{"formula": "surface reaction SiCl3N(C(CH3)(NCH(CH3)2))(CH(CH3)2)(ads) → iPr-amd(ads) + SiCl3(ads) on the Ni/Si termination of NiSi(111)", "case": "iPr-amd: N,N'-diisopropylacetamidinate", "xc": "harmonic transition-state theory on r²SCAN+rVV10//rev-vdW-DF2", "remark": "the same calculation in rev-vdW-DF2 missed its lab check on barriers; only an estimate, as no saddle converged", "log10 kb (s⁻¹ per site, unit coverages) at 300 °C": -13.7, "log10 of the reactive sticking coefficient at 300 °C": -6.8}
{"formula": "clean (0001) surface of ruthenium", "case": "W atom (in F5W; bonded to 5 F, and to Ru of the surface) of the adsorbed product of the step WF6 → WF5* + F*, surface concentration Γ = 0.99 nm⁻²", "xc": "r²SCAN+rVV10", "remark": "the product may have lower forms", "minimum W–F bond length [Å]": 1.85, "longest W–F bond length [Å]": 2.04, "d(W–Ru_surf) [Å]": 2.30, "height relative to the topmost heavy atom of the surface before adsorption [Å]": 2.2}